With DFT-PBEsol, we obtain for neutral V_P (6-fold site) in Ru₆ZrP₄ [P6̄m2] (33-atom cell) an average DOS within approximately ±0.4 eV of the Fermi level of 0.499 states/eV per atom.
Calculations on V3Cr3Pd2 [R32] with SevenNet-0 (machine-learned potential) yield a bulk modulus B0 of 207 GPa.
Calculations on neutral V_Zn (site 4 of 4) in Zn₂CdS₃ [Cm] (36-atom cell) with DD-RSH-CAM (remark: doubtful) yield a total spin moment ms of the cell of 2 μ_B.
With DFT-PBEsol, we obtain for Ge_Ga (site 1 of 3) in Ga₄ZnAu₃La₂ [P4̄m2] (1 in 16) an average DOS within approximately ±0.4 eV of the Fermi level of 0.455 states/eV per atom.